Task: estimate the r2SCAN result for CuCdAlS3 [Cm] (at 600 K).
Answer: median phonon mean free path for heat conduction 70 nm, median phonon group velocity (heat-carrying modes) 2.6 km/s and median relaxation time τ of the heat carriers 21 ps

Q: What does r2SCAN give for copper(II) titanate [#2] (at a temperature of 600 K)?
A: The median phonon mean free path for heat conduction is 20 nm, the median phonon group velocity (heat-carrying modes) is 3.7 km/s and the median relaxation time τ of the heat carriers is 4.5 ps.

Q: What does r2SCAN give for double perovskite RuEuSr2O6 (at a temperature of 300 K)?
A: The median phonon mean free path for heat conduction is 25 nm, the median phonon group velocity (heat-carrying modes) is 2.7 km/s and the median relaxation time τ of the heat carriers is 7.9 ps.

Q: What does r²SCAN+U give for ScFeSr2O5 [#36] (at a temperature of 300 K)?
A: The median phonon mean free path for heat conduction is 21 nm, the median phonon group velocity (heat-carrying modes) is 2.9 km/s and the median relaxation time τ of the heat carriers is 6.9 ps.

Task: estimate the r2SCAN result for perovskite calcium zirconium sulfide [#62] (at a temperature of 300 K).
Answer: median phonon mean free path for heat conduction 23 nm, median phonon group velocity (heat-carrying modes) 2.7 km/s and median relaxation time τ of the heat carriers 6.9 ps

Q: What does r²SCAN+rVV10 give for HfGeTe4 [#36] (at a temperature of 300 K)?
A: The median phonon mean free path for heat conduction is 45 nm, the median phonon group velocity (heat-carrying modes) is 1.6 km/s and the median relaxation time τ of the heat carriers is 26 ps.

Task: estimate the r2SCAN result for Be17Ca12O29 [#216] (at a temperature of 600 K).
Answer: median phonon mean free path for heat conduction 20 nm, median phonon group velocity (heat-carrying modes) 4.7 km/s and median relaxation time τ of the heat carriers 4.3 ps

Task: estimate the r2SCAN result for MoTe2O7 [#14] (at a temperature of 600 K).
Answer: median phonon mean free path for heat conduction 8.0 nm, median phonon group velocity (heat-carrying modes) 1.9 km/s and median relaxation time τ of the heat carriers 3.6 ps

Q: What does r2SCAN give for dilithium peroxide [#187] (at a temperature of 300 K)?
A: The median phonon mean free path for heat conduction is 4.2 nm, the median phonon group velocity (heat-carrying modes) is 6.6 km/s and the median relaxation time τ of the heat carriers is 0.70 ps.

Q: What does r2SCAN give for AlMg14CuO16 [#123] (at a temperature of 600 K)?
A: The median phonon mean free path for heat conduction is 12 nm, the median phonon group velocity (heat-carrying modes) is 5.2 km/s and the median relaxation time τ of the heat carriers is 3.4 ps.

Q: What does r²SCAN+U give for MnLiKO2 [#12] (at a temperature of 300 K)?
A: The median phonon mean free path for heat conduction is 7.7 nm, the median phonon group velocity (heat-carrying modes) is 2.6 km/s and the median relaxation time τ of the heat carriers is 2.8 ps.

Q: What does r2SCAN give for MgBa3Ge2 [#72] (at a temperature of 300 K)?
A: The median phonon mean free path for heat conduction is 30 nm, the median phonon group velocity (heat-carrying modes) is 1.7 km/s and the median relaxation time τ of the heat carriers is 17 ps.

Task: estimate the r2SCAN result for V2YGdO8 [#119] (at a temperature of 300 K).
Answer: median phonon mean free path for heat conduction 33 nm, median phonon group velocity (heat-carrying modes) 3.2 km/s and median relaxation time τ of the heat carriers 9.6 ps

Q: What does r²SCAN+U give for HfVO4 [P2/c] (at 600 K)?
A: The median phonon mean free path for heat conduction is 15 nm, the median phonon group velocity (heat-carrying modes) is 3.3 km/s and the median relaxation time τ of the heat carriers is 4.2 ps.

Task: estimate the r²SCAN+rVV10 result for In3AgP2Te2 [#115] (at a temperature of 300 K).
Answer: median phonon mean free path for heat conduction 14 nm, median phonon group velocity (heat-carrying modes) 1.4 km/s and median relaxation time τ of the heat carriers 11 ps

Q: What does r2SCAN give for AlGaSrS4 [#125] (at a temperature of 600 K)?
A: The median phonon mean free path for heat conduction is 7.8 nm, the median phonon group velocity (heat-carrying modes) is 2.6 km/s and the median relaxation time τ of the heat carriers is 2.4 ps.

Q: What does r2SCAN give for Ni2Mn3 [#123] (at a temperature of 600 K)?
A: The median phonon mean free path for heat conduction is 7.0 nm, the median phonon group velocity (heat-carrying modes) is 2.6 km/s and the median relaxation time τ of the heat carriers is 2.9 ps.

Task: estimate the r²SCAN+rVV10 result for black elemental phosphorus (at a temperature of 300 K).
Answer: median phonon mean free path for heat conduction 100 nm, median phonon group velocity (heat-carrying modes) 3.4 km/s and median relaxation time τ of the heat carriers 23 ps

Q: What does r2SCAN give for Zn4Cu2Sr9O14 [#12] (at a temperature of 600 K)?
A: The median phonon mean free path for heat conduction is 16 nm, the median phonon group velocity (heat-carrying modes) is 2.5 km/s and the median relaxation time τ of the heat carriers is 6.0 ps.

Q: What does r²SCAN+rVV10 give for ZrAgRbSeS2 [#11] (at a temperature of 300 K)?
A: The median phonon mean free path for heat conduction is 29 nm, the median phonon group velocity (heat-carrying modes) is 2.1 km/s and the median relaxation time τ of the heat carriers is 14 ps.

Q: What does r²SCAN+rVV10 give for CrSbS4 [#12] (at a temperature of 300 K)?
A: The median phonon mean free path for heat conduction is 98 nm, the median phonon group velocity (heat-carrying modes) is 3.3 km/s and the median relaxation time τ of the heat carriers is 22 ps.

Task: estimate the r2SCAN result for RuSn2 [I4/mcm] (at 300 K).
Answer: median phonon mean free path for heat conduction 15 nm, median phonon group velocity (heat-carrying modes) 2.3 km/s and median relaxation time τ of the heat carriers 6.1 ps

Task: estimate the r²SCAN+U result for VMg2CaF8 [#65] (at a temperature of 600 K).
Answer: median phonon mean free path for heat conduction 4.3 nm, median phonon group velocity (heat-carrying modes) 3.2 km/s and median relaxation time τ of the heat carriers 1.3 ps

Q: What does r²SCAN+rVV10 give for Si2Te [#63] (at a temperature of 300 K)?
A: The median phonon mean free path for heat conduction is 35 nm, the median phonon group velocity (heat-carrying modes) is 2.4 km/s and the median relaxation time τ of the heat carriers is 14 ps.